cubic V<sub>21</sub>Sc<sub>6</sub>C<sub>26</sub> [Fm-3m]
functional: DFT (r2SCAN)
calculated density: 5.36 g/cm^3
signed distance to the hull of all other phases (positive above): 99 meV per atom
cohesive energy: 6.58 eV atom⁻¹
N(E<sub>F</sub>): 0.43 per eV per atom

orthorhombic PtNiV [Ama2], (010) facet
functional: DFT (r2SCAN)
surface energy γ: 2.11 J/m^2

monoclinic erbium oxide fluoride [P2<sub>1</sub>/c]
functional: DFT (r2SCAN)
K<sub>0</sub>: 142 GPa

alpha-Sr3(PO4)2 [R-3m]
functional: DFT (r2SCAN)
formation energy per atom: -3.16 eV atom⁻¹
measured: formation enthalpy -987.3 kcal/mol (298 K)

orthorhombic RbSiF<sub>5</sub> [P2<sub>1</sub>2<sub>1</sub>2<sub>1</sub>]
functional: r²SCAN+rVV10
formation energy per atom: -3.44 eV atom⁻¹

triclinic Zr<sub>3</sub>Th<sub>7</sub>O<sub>20</sub> [P-1], (001) facet
functional: the study of adsorption in HSE06+D4 (starting from r²SCAN's structures)
ΔE_F* (HSE06+D4): 1.50 eV

hexagonal CaAs<sub>2</sub>O<sub>6</sub> [P6<sub>3</sub>/mcm]
functional: DFT (r2SCAN)
V/N: 11.6 A^3/atom

cubic Ru<sub>4</sub>TiSi<sub>3</sub> [Im-3m]
functional: DFT (r2SCAN)
shear modulus: 150 GPa
elastic modulus (E): 381 GPa

HfNb2O6 [P42/mnm]
functional: DFT (r2SCAN)
formation energy per atom: -3.07 eV atom⁻¹

hexagonal NiScB<sub>3</sub> [P-6m2]
functional: DFT (r2SCAN)
net magnetization: 0.00 μ_B/atom

tetragonal vanadyl arsenate [P4/nmm]
functional: r²SCAN+rVV10
net magnetization: 0.00 μ_B/atom

triclinic TaGa<sub>4</sub>Zn<sub>8</sub>Sb<sub>3</sub>N<sub>16</sub> [P1], (110) facet
functional: DFT (r2SCAN)
surface energy γ: 1.45 J/m^2

hexagonal Cu<sub>5</sub>Ni<sub>7</sub> [P6<sub>3</sub>], (0001) facet
functional: DFT (r2SCAN)
remark: on the NiCu2 side of (0001), with the saddle 0.38 eV below the gas
H<sub>2</sub> dissociation barrier starting from the gas-phase molecule at the r2SCAN level: 0 eV

trigonal Hf<sub>2</sub>LiN<sub>3</sub> [P-3m1], (0001) facet
functional: DFT (r2SCAN)
valence band maximum below the vacuum level: 3.42 eV

body-centered cubic vanadium metal, (321) facet
functional: DFT (r2SCAN)
surface energy γ: 2.87 J/m^2
measured: V (bcc, Im-3m): mean surface energy 2.5 J/m²

orthorhombic Co<sub>2</sub>ThAsN [Cmcm]
functional: DFT (r2SCAN)
largest atom-resolved magnetic moment: 1.36 μB
magnetic polarization J: 0.00 T
abs((N_↑ − N_↓)/(N_↑ + N_↓)) at E<sub>F</sub>: 0.00 %
FM stabilisation energy against the most favourable competing order: -72.2 meV per magnetic atom